rev-vdW-DF2 gives the reaction Ir(cod)(Cp)* → Ir(cyclo[CCHCHCHCH])(cod)* + H* on Ir(111) precovered with 1.2 (Cp) per nm² (1.61 nm² cell, cod: 1,5-cyclooctadiene) a length of the breaking C-H bond in the transition state of 1.50 Å, a ν_imag of the transition state (magnitude, slab frozen) of 767 cm^-1, a total net Bader charge of the adsorbed species in the TS geometry of 0.01 e and a ZPE correction to the forward barrier of -0.16 eV.